transition-state theory on r²SCAN+rVV10 run on bare Mo(110), reaction [C3H4F3S]* + MoO2Cl2 → Cl* + [C3H4F3S]MoO2Cl at a full inhibitor layer of CF3C2H4SH (bound by CF3C2H4SH → C3H4SF3* + ½ H2; 5.9 per nm²), 1.54 nm² cell, gas at 10 Pa (remark: not checked against measurements; from a constrained structure, not a true saddle; the top may be a constrained point on the way into the layer; with estimated vibrations) finished: log10 of the site-normalized net reaction rate in s⁻¹ at 250 °C, with competing channels neglected = -30.6, log10 of the site-normalized net reaction rate in s⁻¹ at 400 °C, with competing channels neglected = -23.9, log10 of the site-normalized net reaction rate in s⁻¹ at 550 °C, with competing channels neglected = -19.7
optB88-vdW//r²SCAN+rVV10 run on clean TiN(100), reaction [C2H5S]* + MoCl5 → Cl* + [C2H5S]MoCl4* at a full inhibitor layer of diethyl sulfide (bound by Et2S → C2H5S* + C2H5*; 2.2 per nm²), lateral cell area: 1.78 nm² (remark: not checked against measurements; in the adsorbed product the ligand only bridges to the surface; other bonds change too) finished: adsorbed-product state energy with respect to the isolated reactants = -3.13 eV